Computed values

compound  system  functional  remark  adsorption energy (negative if bound) [eV]
amorphous SiO2 bearing 4.1 OH per nm², with adsorbed TiF4  molecular adsorption, coverage 0.69 nm⁻²  ωB97M-V//r2SCAN+rVV10  the same calculation in r2SCAN+rVV10 missed its lab check; one small patch, and a learned potential made the glass; the surface is metastable, as it has a lower form  -1.05
SiMe3(NEt2) adsorbed on Si(100)-(2×1), with one Cl on each dimer atom  molecular adsorption, coverage 0.85 nm⁻²  r2SCAN+rVV10  not checked against measurements; the gap nearly closes, so it's sensitive to the cell and method  -0.52
acetic acid adsorbed on amorphous Al2O3 with 7.2 OH per nm²  molecular adsorption, coverage 0.90 nm⁻²  rev-vdW-DF2//r2SCAN+rVV10  not checked against measurements; one small patch, and a learned potential made the glass; the surface is metastable, as it has a lower form  -1.28